DFT results

La3ScO6 (Ia-3); r2SCAN meta-GGA; shear modulus of elasticity: 46.3 GPa; Young's modulus of elasticity: 124 GPa
C3KN3O4 (C2/m); r²SCAN+rVV10; ρ_calc: 2.30 g/cm^3; E_hull (compound itself excluded from the hull): 688 meV/atom; cohesive energy (E_coh): 4.88 eV/atom
Bi5S7(201) surface (C2/m); r²SCAN+rVV10; WF: 3.97 eV
STl(10-14) surface (R-3m); r2SCAN meta-GGA; surface formation energy: 0.21 J/m²
B3ErLi6O9 (P21/c); r2SCAN meta-GGA (remark: may include the filling of a band); deintercalation potential of the least strongly bound Li atom: 4.68 V; binding energy of the most easily removed Li atom: 4.68 eV
Ca2Rh3 (Cmce); r2SCAN meta-GGA (remark: another defect is cheaper); energy cost of the most favourable interchange of two atoms of different species: 2.31 eV
Ni3Ti2Zn (P63/mmc); r2SCAN meta-GGA; calculated band gap: 0.00 eV
orthorhombic NaTaO3 (Pnma); r2SCAN meta-GGA (remark: no self-trapped carrier was found); energy gain on self-trapping of an excess electron: 0.00 eV
Ge3LaTi (P63/mmc); r2SCAN meta-GGA; ΔEf: -0.78 eV/atom
CuMg2InS4 (I-42m); r2SCAN meta-GGA; Eb (hydrogenic donor): 54.6 meV; effective donor Bohr radius aD: 16.6 Å; static relative permittivity εr screening a point charge: 7.9
Bi2O4Pd (P4/ncc); r2SCAN meta-GGA; calculated band gap: 0.26 eV
Zn(N3)2 (C2); HSE06 hybrid DFT; cell volume per atom: 15.1 Å³ per atom